Computed values

1. a-InGaZnO (In:Ga:Zn = 1:2:1), O atom (of a hydroxyl; neighbours Ga at 2.03 Å (which has 5 O), Zn at 2.04 Å (4 O), In at 2.16 Å (6 O); H at 0.994 Å; 0.99 Å from the defect) at interstitial H (charge +1; as a hydroxyl; nearest metals Zn at 2.4 Å, Ga at 2.5 Å, In at 2.7 Å, Zn at 2.8 Å and Zn at 2.9 Å): HSE06 on r²SCAN geometries (remark: such values missed their lab check; a learned potential made the glass) quadrupole coupling C_Q of ¹⁷O -4.98 MHz, field-gradient asymmetry η 0.34
2. 4H-silicon carbide, substitutional vanadium on the Si site, 4H polytype, charge +1, on the Si site with 4 C at 1.89 to 1.90 Å, atom: C with 1 V at 1.91 Å and 3 Si at 1.91 Å, 1.9 Å from the defect: DFT (r2SCAN) Bader charge of C (ground state) -2.31 e, change in the Bader charge of C (from the perfect crystal) 0.42 e